Simulation summary

compound  case  method  remark  ground-state partial charge on Hf from Bader analysis [e]  atoms-in-molecules (AIM) charge on Hf with the core vacancy present and its charge counted [e]  spread of the Hf 4f7/2 initial-state shifts across like atoms (highest minus lowest) [eV]
amine-functionalized monoclinic HfO2(001) bearing 3.8 bridging NH2 and 3.8 bridging OH groups per square nanometer  surface Hf atom (bonded to 5 O and N, and to F of the adsorbate; 1.1 Å below the adsorbate-free surface's top heavy atom; one of 2 alike) beside reacted hexafluorobutadiene (split into C4F5 (on O) and F (on Hf)), adsorbed at a surface density of 0.95 × 10¹⁴ per cm²  r2SCAN on r2SCAN+rVV10 geometries  the surface is metastable, as it has a lower form; other products may be lower  2.64  2.77  0.22